First-principles data

crystal & symmetry & method & result \\
\hline
La₃PAs₂ & Immm, No. 71 & PET-OMAD-S (machine-learned potential) & bulk modulus 74 GPa \\
Mg₂SiGeP₄ & I-4, No. 82 & GGA-PBEsol & elastic Debye temperature 409.8 K \\